First-principles data

1. the reaction H2O* + O* → 2 OH* on Mo(110) precovered with 8.0 O per nm², 1.12 nm² cell: optB88-vdW//rev-vdW-DF2 (remark: not checked against measurements) reaction energy with each species adsorbed separately -0.23 eV
2. reaction Ni(dmap)2* → Ni(CH3N(CH3)CH2C(CH3)O)(dmap)* + H* on Al/Ni-terminated NiAl(110) precovered with 4.9 Al(CH3) per nm², 1.64 nm² cell, dmap: 1-dimethylamino-2-propoxide: r²SCAN+rVV10//rev-vdW-DF2 (remark: this method puts whole depositions too far uphill; the layer rearranges into a higher form than its reference, and a lower one may exist; an adsorbed state may be short-lived; close to its periodic image, so may depend on the cell's size) reaction energy with each species adsorbed separately 0.30 eV
3. amorphous SiO2 with 4.1 OH per nm², reaction O-H* + O-NbF4* → (O)2NbF3* + HF (later ligand exchange; following O-H* + NbF5 → O-NbF4* + HF; the grafted Nb is bonded to one O and one OH of the surface), 1.45 nm² cell: rev-vdW-DF2//r²SCAN+rVV10 (remark: not checked against measurements; one patch of a glass that a learned potential made) ΔE_rxn (separated products) 1.31 eV, reaction energy to separated products at the most favorable site found 1.10 eV, E_rxn, adsorbed final state, no desorption 1.10 eV, energy required to desorb the gaseous product 0.21 eV
4. reaction Mo(CH3NCH2)* → Mo* + CH3NCH2* on Mo/Si-terminated tetragonal MoSi2(110): RPBE//rev-vdW-DF2 (remark: this method puts whole depositions too far uphill) reaction energy with each species adsorbed separately 0.16 eV
5. Si(100)-(2×1), with one F on each dimer atom, etch step Cl(g) → Cl (on the site's own Si), with the surface's Si-Si parted (the first reaction of Cl• near the Si-Si dimer bond of (*Si)2(*SiF)SiF), 1.18 nm² cell: r²SCAN+rVV10 (remark: not checked against measurements; the path was followed in a higher electronic state; without the halogen atom's spin-orbit coupling) ΔE_rxn (separated reactants → product) -1.92 eV
6. SiH2Cl2* → SiH2Cl* + Cl* on Co/Si-terminated CoSi(100) with 4.3 preadsorbed PF3 per nm², 1.17 nm² cell: rev-vdW-DF2 (remark: not checked against measurements) reaction energy with each species adsorbed separately -0.32 eV
7. HI* → H* + I* on mixed Al/Co-terminated CoAl(110), I-precovered at 3.3 per nm², 0.91 nm² cell: rev-vdW-DF2 (remark: not checked against measurements) reaction energy with each species adsorbed separately -2.45 eV
8. the reaction CH2C(O)CHC(CH2)O* → CH2C(O)CHC(CH)O* + H* on Rh(100): optB88-vdW//rev-vdW-DF2 (remark: not checked against measurements) reaction energy with each species adsorbed separately 0.32 eV
9. otherwise H-covered Ge(001)-2×1, reaction SnH3* + H* → SnH2* + H2(g) (elimination from an adsorbed fragment; the group's H leaves with the other site's H) at the two atoms of one dimer (Ge-SnH3 and Ge-H), 2.56 nm² cell: RPBE//r²SCAN+rVV10 (remark: not checked against measurements) reaction energy to separated products at the most favorable site found 0.64 eV
10. CHCCCO(a) → CHCC(a) + CO(a) on the iridium (100) surface: RPBE//rev-vdW-DF2 (remark: not checked against measurements) reaction energy with each species adsorbed separately -0.73 eV
11. otherwise clean Si(001)-2×1, with its top layer of Ge, reaction CH2* → CH* + H* (decomposition of an adsorbed fragment; the group's H moves to a surface Ge atom that is three or more bonds from its site) bridging neighbouring atoms of two dimers in one row (Ge and Ge), 2.36 nm² cell: rev-vdW-DF2//r²SCAN+rVV10 (remark: not checked against measurements; a state with two lone dangling bonds may have a lower, spin-polarized form; the surface rearranged as it relaxed) E_rxn 1.68 eV
12. the reaction CH3CH(CH2)CH3* → CH3C(CH2)CH3* + H* on Al-terminated θ-CuAl2(001) precovered with 8.2 N per nm², 1.46 nm² cell: r²SCAN+rVV10//rev-vdW-DF2 (remark: not checked against measurements; the surface itself rearranges; the layer rearranges into a higher form than its reference, and a lower one may exist; the layer rearranges into a lower form than its reference; the layer has a lower arrangement that the search missed; the search may have missed a lower arrangement of the layer; may include a further rebuilding of the surface) reaction energy with each species adsorbed separately -0.16 eV
13. decomposition of chemisorbed or physisorbed SiCl2F to surface-bound SiCl2 and F on Si/Ti-terminated Ti5Si3(0001): RPBE//rev-vdW-DF2 (remark: not checked against measurements; the program warned about an electronic state) reaction energy with each species adsorbed separately -0.92 eV
14. InGaZnO4 (amorphous), reaction In-O + HCl → In-Cl + H-O of one molecule with one In-O bond, lowest found in a search over such bonds: r²SCAN on r²SCAN+rVV10 geometries (remark: the same calculation in r2SCAN+rVV10 missed its lab check on reaction energies; a learned potential made the glass; the search is unsure in glasses with a metal; includes a lasting rearrangement of the glass) reaction energy ΔE referenced to the isolated molecule and the bare glass, negative if favorable -0.24 eV
15. Ni(CH2CHCH2)(CH2CHCH)* → Ni(CH2CHCH2)* + CH2CHCH* on the Ni/Si-terminated NiSi(010) surface (b < a < c): rev-vdW-DF2 (remark: this method puts whole depositions too far uphill) reaction energy with each species adsorbed separately -0.98 eV
16. organosilicate glass (SiCOH) with CH3/Si = 1 (Si22C22O33H66 model), reaction Si-O + CH3OH → Si-OCH3 + H-O of one molecule with one Si-O bond, at one 1.62 Å bond picked as typical, with the attacked Si bonded to 3 O and 1 C, and the leaving O to 2 Si at an angle of 132° to the bond: rev-vdW-DF2 on r²SCAN+rVV10 geometries (remark: the same calculation in r2SCAN+rVV10 missed its lab check on reaction energies; the glass is a bond-switching model) reaction energy ΔE referenced to the isolated molecule and the bare glass, negative if favorable 0.31 eV